r2SCAN run on NiPS in P213 finished: per-axis rms displacement of Ni atoms from equilibrium at 298 K = 0.068 angstrom, per-axis rms displacement of P atoms from equilibrium at 298 K = 0.070 angstrom, per-axis rms displacement of S atoms from equilibrium at 298 K = 0.070 angstrom
r2SCAN+rVV10 run on Sc4Bi3Te in Cmmm finished: per-axis rms displacement of Sc atoms from equilibrium at 298 K = 0.104 angstrom, per-axis rms displacement of Bi atoms from equilibrium at 298 K = 0.090 angstrom, per-axis rms displacement of Te atoms from equilibrium at 298 K = 0.091 angstrom
r2SCAN run on YHSe in P-6m2 finished: per-axis rms displacement of Y atoms from equilibrium at 298 K = 0.067 angstrom, per-axis rms displacement of H atoms from equilibrium at 298 K = 0.140 angstrom, per-axis rms displacement of Se atoms from equilibrium at 298 K = 0.072 angstrom
r2SCAN run on BaH2TeO2F4 in Pmn21 finished: per-axis rms displacement of Ba atoms from equilibrium at 298 K = 0.119 angstrom, per-axis rms displacement of H atoms from equilibrium at 298 K = 0.185 angstrom, per-axis rms displacement of Te atoms from equilibrium at 298 K = 0.107 angstrom, per-axis rms displacement of O atoms from equilibrium at 298 K = 0.124 angstrom, per-axis rms displacement of F atoms from equilibrium at 298 K = 0.151 angstrom
r2SCAN run on germanium dioxide (GeO2) in I-42d finished: per-axis rms displacement of Ge atoms from equilibrium at 298 K = 0.097 angstrom, per-axis rms displacement of O atoms from equilibrium at 298 K = 0.123 angstrom
r2SCAN run on Ba3V2O3S4 in P63 finished: per-axis rms displacement of Ba atoms from equilibrium at 298 K = 0.113 angstrom, per-axis rms displacement of V atoms from equilibrium at 298 K = 0.093 angstrom, per-axis rms displacement of O atoms from equilibrium at 298 K = 0.120 angstrom, per-axis rms displacement of S atoms from equilibrium at 298 K = 0.112 angstrom
r2SCAN+rVV10 run on PtSn3S8 in R-3m finished: per-axis rms displacement of Pt atoms from equilibrium at 298 K = 0.081 angstrom, per-axis rms displacement of Sn atoms from equilibrium at 298 K = 0.098 angstrom, per-axis rms displacement of S atoms from equilibrium at 298 K = 0.097 angstrom
r2SCAN+rVV10 run on Fe2SeS in P4mm finished: per-axis rms displacement of Fe atoms from equilibrium at 298 K = 0.111 angstrom, per-axis rms displacement of Se atoms from equilibrium at 298 K = 0.111 angstrom, per-axis rms displacement of S atoms from equilibrium at 298 K = 0.111 angstrom
r2SCAN run on theta-copper dialuminide finished: per-axis rms displacement of Cu atoms from equilibrium at 298 K = 0.079 angstrom, per-axis rms displacement of Al atoms from equilibrium at 298 K = 0.093 angstrom
r2SCAN+U run on NiSb2O4 in P42/mbc finished: per-axis rms displacement of Ni atoms from equilibrium at 298 K = 0.090 angstrom, per-axis rms displacement of Sb atoms from equilibrium at 298 K = 0.099 angstrom, per-axis rms displacement of O atoms from equilibrium at 298 K = 0.113 angstrom
r2SCAN run on Ti3Si2 in P4/mbm finished: per-axis rms displacement of Ti atoms from equilibrium at 298 K = 0.063 angstrom, per-axis rms displacement of Si atoms from equilibrium at 298 K = 0.063 angstrom
r2SCAN+rVV10 run on olivine-type lithium zinc iodide finished: per-axis rms displacement of Li atoms from equilibrium at 298 K = 0.217 angstrom, per-axis rms displacement of Zn atoms from equilibrium at 298 K = 0.151 angstrom, per-axis rms displacement of I atoms from equilibrium at 298 K = 0.147 angstrom